Computed values

Within LAK ΔSCF on r²SCAN geometries, an O atom (neighbours Ga at 1.82 Å (which has 4 O), In at 2.04 Å (5 O), In at 2.26 Å (4 O); 3.21 Å from the defect) at an O vacancy (charge 0; the missing O was bonded to 2 In and 1 Ga; nearest metals In at 1.9 Å, In at 2.0 Å, Ga at 2.9 Å, Zn at 3.9 Å and Zn at 4.0 Å) in amorphous InGaZnO4 of low density (5.53 g/cm³) (remark: not checked against measurements; a learned potential made the glass) is found to have an O 1s binding energy relative to the average for oxygen in the defect-free film of -0.59 eV.
gaseous SnH2Et (name: ethyldihydridotin) was studied in PBE0-D3(BJ)//ωB97X-D3(BJ) (remark: not checked against measurements), where its IE_v equals 7.74 eV, its adiabatic ionization potential equals 6.99 eV, its vertical electron affinity (VEA) equals 1.08 eV, its electron affinity E(optimized neutral) − E(optimized anion) equals 1.68 eV and its anion VDE equals 2.06 eV.
Within HSE06-D3(BJ)//r²SCAN+rVV10, the reaction O-H* + Ru(EtCp)2 → O-Ru(EtCp)* + EtCpH (Ru(EtCp)2 = bis(ethylcyclopentadienyl)ruthenium) at a full inhibitor layer of butanethiol (bound by BuSH + OH* → C4H9S* + H2O; 3.3 per nm²), less one molecule per cell, on amorphous HfO2 with 6.7 OH/nm² (1.19 nm² supercell) (remark: not checked against measurements; one patch of a glass that a learned potential made) is found to have an E(adsorbed products) − E(separated reactants) of 0.46 eV and an energy of the separated products relative to the separated reactants of 2.01 eV.
Within transition-state theory on optB88-vdW//r²SCAN+rVV10, the reaction aniline → C6H6N* + H* (by C-H scission) on H-terminated Ru(0001) with one H atom in every fcc hollow (1.01 nm² surface unit cell, gas-phase pressure of 10 Pa) (remark: r2SCAN+rVV10 missed its lab check on sticking probabilities; assumes that the H is carried off; with estimated vibrations) is found to have a log10 of the site-normalized net reaction rate in s⁻¹ at 150 °C, with competing channels neglected of -17.0, a log10 of the site-normalized net reaction rate in s⁻¹ at 250 °C, with competing channels neglected of -13.8, a log10 of the site-normalized net reaction rate in s⁻¹ at 350 °C, with competing channels neglected of -11.6 and a log10 of the site-normalized net reaction rate in s⁻¹ at 450 °C, with competing channels neglected of -9.9.
Within ωB97X-D3(BJ), an intermediate of the gas-phase ligand exchange Pt(MeCp)(CH3)3 + AlH3 → PtH(CH3)3 + AlH2(MeCp) (singlet, with both the old and the new bonds) is found to have a separation of the aluminum and carbon atoms between which the reaction forms a bond of 2.18 angstrom and an Al-C Mayer bond order (bond formed by the reaction) of 1.40.
Within rev-vdW-DF2, SiH2Cl(ads) → SiHCl(ads) + H(ads) on CoSi2(110) with mixed Co/Si termination is found to have a r(Si···H) of the scissile bond in the transition structure of 2.24 angstrom, an imaginary frequency of the transition state (magnitude, rigid slab) of 447 cm⁻¹, a net atomic Bader charges summed over the adsorbate in the transition state of -0.02 e and a ZPE difference between transition state and initial state of -0.06 eV.
Within HSE06 on r²SCAN geometries, an In atom (bonded to 5 O; 2.26 Å from the defect) at an O vacancy holding one H (charge -1; as H on metal; the missing O was bonded to 3 In and 1 Zn; nearest metals In at 1.7 Å, In at 2.0 Å, In at 2.3 Å, In at 3.5 Å and In at 3.9 Å) in In-Ga-Zn oxide (amorphous, 10:1:1 metal atomic ratio) (remark: such values missed their lab check, which had only other elements; a learned potential made the glass; it may ionize in a larger cell; metals trap two of the electrons, and in HSE06 such forms are almost never as stable as charge +1) is found to have a quadrupole coupling constant C_Q of ¹¹⁵In of 311 MHz.
Within DFT-LDA, w-AlN:Sc with Sc at 16.7% of cation sites (single-domain (0001) epitaxial film, +2% biaxial strain, alloy modeled by one Al40Sc8N48 SQS) (remark: not checked against measurements) is found to have a piezoelectric constant e33 of 2.85 C m⁻², a piezoelectric constant e31 of -0.69 C m⁻², a piezoelectric constant e15 of -0.19 C m⁻² and a piezoelectric stress constant e31,f of a clamped thin film of -2.42 C m⁻².
Within r²SCAN on HSE06 geometries, an Al vacancy in α-Al2O3 (charge -2, spin 1/2, about C1 symmetry, nucleus: Al with 6 O at 1.83 to 1.95 Å, 1.87 Å from the atom with the most spin) (remark: the isotropic part lacks core polarization) is found to have a ²⁷Al Fermi contact coupling A_iso of -22.6 MHz and a ²⁷Al anisotropic hyperfine constant b (A∥ = a + 2b) of 1.01 MHz.
Within B3LYP-D4/C-PCM, the aqueous oxidation of the Si-Si bond of Si(SiH3)(CH3)(OH)-SiH3 (a cluster model of silicon with carbon) by H2O2 (3 extra explicit H2O, [etchant] = 1 M, multistep oxidation pathway) (remark: this method missed its lab check) is found to have a Gibbs free energy rise ΔG (25 °C, between the two barrier-defining points of ωB97M-V) of 111.4 kJ mol⁻¹.
The reaction [C2H3O2]* + WCl5 → Cl* + [C2H3O2]WCl4 at a full inhibitor layer of acetic acid (bound by AcOH + OH* → C2H3O2* + H2O; 3.4 per nm²) on amorphous SiO2 with 4.1 OH/nm² (1.45 nm² supercell) was studied in r²SCAN+rVV10 (remark: an unconfirmed saddle; one patch of a glass that a learned potential made; the slab has a lower form), where its Bader net atomic charge of the reacting Si at the saddle point equals 3.28 e, its Bader net atomic charge of the reacting O at the saddle point equals -1.34 e, its Bader net atomic charge of the reacting W at the saddle point equals 2.37 e and its Bader net atomic charge of the reacting Cl at the saddle point equals -0.61 e.
The etch step (*N)SiF3 + HCOOH(g) → *NH + SiF3(OCHO)(g) (HCOOH breaking the last Si-N back bond; once the site has reacted with 2 HF) on NH2/NH-terminated β-Si3N4(0001) (6.0 and 6.0 nm⁻², respectively) (1.50 nm² surface cell) was studied in r²SCAN+rVV10 (remark: not checked against measurements), where its E_ads of the reactant prior to reaction (more negative = stronger binding) equals -0.76 eV, its net reaction energy including product desorption, relative to the separated reactants equals -0.06 eV, its E(adsorbed products) − E(separated reactants) equals -0.71 eV and its desorption energy of the volatile product equals 0.64 eV.
interstitial molecular N2 in amorphous gallium zinc oxide (Ga:Zn = 2:1) (N2 molecule with both N atoms unattached to metals, charge state 0) was studied in r2SCAN meta-GGA (remark: a learned potential made the glass), where its N–N bond length equals 1.094 angstrom, its highest local vibrational mode frequency of the defect (harmonic, frozen host) equals 2406 cm⁻¹ and its mean q_Bader of that N equals -0.03 e.
Within HISS, O-site vacancy in amorphous quaternary In–Ga–Zn–O, In:Ga:Zn = 4:1:1 (174-atom model no. 1, EF = E_CBM, chemical potential from ½O2) (remark: a learned potential made the glass; not checked against measurements) is found to have a formation energy at the most stable site in charge state 0 of 2.79 eV.
Within r2SCAN meta-GGA, an O atom (bonded to 1 In, 1 Ga and 2 Zn; 2.82 Å from the defect) at an O vacancy holding two H (charge 0; as two H on metals; the missing O was bonded to 1 In, 1 Ga and 2 Zn; nearest metals Ga at 1.8 Å, Zn at 1.8 Å, Zn at 2.5 Å, In at 2.9 Å and Zn at 3.5 Å) in In-Ga-Zn oxide (amorphous, 1:3:6 metal atomic ratio) (remark: such values missed their lab check; a learned potential made the glass; includes a lasting rearrangement of the glass) is found to have a ¹⁷O C_Q of 2.65 MHz and an asymmetry ηQ of the quadrupole coupling tensor of 0.57.
Within PBEsol (partly with r²SCAN force constants) + T-matrix and Boltzmann transport, Cl substituting for C in zincblende SiC (charge +1, defect conc. 1E20 cm-3, w/o free-carrier scattering) (remark: the same calculation in r2SCAN missed its lab check on dopants that give free carriers; may not be converged in the phonon mesh; from a small supercell, whose images affect the defect strongly) is found to have a κL (300 K, defect mass perturbation only) of 350 W/(m·K).
perovskite SrTiO3 with 1 Hf for Ti in 4 formula units ((111) film at +2% biaxial strain, space group P1, pseudocubic axes a ≤ b ≤ c) was studied in PBEsol on r²SCAN+rVV10 geometries (remark: this method missed its lab check; for one orientation of the dopants), where its high-frequency dielectric constant along a equals 5.44, its high-frequency relative permittivity ε∞ in the b direction equals 5.48 and its high-frequency dielectric constant along c equals 5.37.
Ca-Zr co-doped wurtzite GaN with 12.5% Ca and 12.5% Zr on the cation sites (stress-free, Ga36Ca6Zr6N48 SQS supercell, one configuration) was studied in r²SCAN+rVV10 (remark: not checked against measurements), where its ε⊥(0) relative to c at fixed strain equals 11.10 and its κ33 (static, fixed strain) equals 13.28.
Within HSE06-D3(BJ)//r²SCAN+rVV10, the reaction Zr* + 2 Ga(CH3)3(g) → [2 Ga in Zr's place, with 2 CH3 adsorbed]* + Zr(CH3)4(g) at a top Zr atom (originally bonded to 6 O) on clean monoclinic ZrO2(-111) surface (1.33 nm² surface cell) (remark: not checked against measurements) is found to have a reaction energy ΔE of the surface conversion of 3.25 eV.
the elementary step MoO(NH)(OH)* + H* → MoO(NH)* + H2O* on β-Mo2N(001) with mixed Mo/N termination was studied in harmonic transition-state theory on RPBE//rev-vdW-DF2, where its log10 of the forward rate constant in s⁻¹ at 200 °C, per site at unit coverages equals -0.1, its log10 of the forward rate constant in s⁻¹ at 300 °C, per site at unit coverages equals 2.3, its log10 of the forward rate constant in s⁻¹ at 400 °C, per site at unit coverages equals 4.0 and its log10 of the reverse rate coefficient in s⁻¹ per surface site at 300 °C, for unit coverages of the reacting species equals 6.8.
A freestanding (110) thin film (t = 0.67 nm) of Mo [#229] (3 monolayers) was studied in RPBE on rescaled r²SCAN geometries (remark: not checked against measurements), where its energy ΔE above the bulk crystalline phase (T = 0 K) equals 0.809 eV/atom and its effective surface energy γ_eff at 0 K (excess energy per nominal area) equals 2.73 J/m^2.
fluorine at the coincidence-lattice interface between Mo(110) and the N-terminated (000-1) face of wurtzite-structure AlN (areal solute density 1/0.84 nm⁻², commensurate 6:5 surface cells, θ = 19.5°, ε(AlN) = 1.4%, -0.6%) was studied in RPBE (remark: not checked against measurements; an idealized interface, with no sites tried inside the AlN), where its solute binding energy at the most stable site relative to a substitutional site in bulk Mo, negative if bound equals -3.13 eV.
Within r²SCAN + transition-state theory with r²SCAN vibrations, the Ca vacancy on Ca-terminated C15 Al2Ca(100) (ideal cut, lowest-energy termination) (remark: this method missed its lab check on pure metals' adatoms; this ideal face wouldn't be stable in equilibrium) is found to have a log10 defect diff. coeff. (cm²/s) at 300 °C (slower of two orthogonal in-plane axes) of -14.5.
the gas-phase dissociation Cu(acac)⁺ → Cu + acac⁺ (rearranged) (acac: acetylacetonato) was studied in ωB97M-V//ωB97X-D3(BJ) (remark: not checked against measurements; the double hybrid and the other functionals disagree), where its fragmentation energy at 0 K equals 3.96 eV.